Calculations on rhombohedral ordered Ga$_{0.6}$In$_{0.4}$Sb (R3m) with PET-OMAD-S (machine-learned potential) yield an average volume per atom of 31 Å³/atom. With MACE-MPA-0 (machine-learned potential), we obtain for cubic SnTe$_2$ (Pa$\bar{3}$) an average volume per atom of 37 Å³/atom.